{"compound": "MnPd2PtNi4", "space_group": "P4/mmm", "method": "HSE06 hybrid DFT", "magnetic moment [μB per atom]": 1.0}
{"compound": "InGa₅AsP₅", "space_group": "P3m1", "method": "HSE06 hybrid DFT", "theoretical smallest direct gap [eV]": 1.311}
{"compound": "ScAgNiGa", "space_group": "F-43m", "method": "RPA@r2SCAN", "energy relative to the P63mc structure [meV/atom]": 35.67}
{"compound": "Ba₄Zr₃TiO₁₂", "space_group": "P4/mmm", "system": "under an applied pressure of 6 GPa", "method": "r2SCAN+rVV10", "electron effective mass [electron masses]": 0.75}
{"compound": "Hf₂ZrTiO₈", "space_group": "P-42m", "system": "+1% isotropic strain within the (001) plane", "method": "r2SCANh", "theoretical band gap [eV]": 4.8}
{"compound": "Ga5ScN6", "space_group": "Pmm2", "method": "DSH", "theoretical band gap [eV]": 3.5}
{"compound": "RbCuInF₆", "space_group": "P-31m", "method": "SevenNet-0 (machine-learned potential)", "bulk modulus [GPa]": 23}
{"compound": "Fe₃Cu₄", "space_group": "R3", "system": "+4.5% isotropic strain within the (10-10) plane", "method": "HSE06 hybrid DFT", "density of states within about 0.2 eV of the Fermi level [states/eV per atom]": 0.302, "spin polarisation near the Fermi level [%]": -29.59, "largest spin moment on one atom [μB]": 3.219}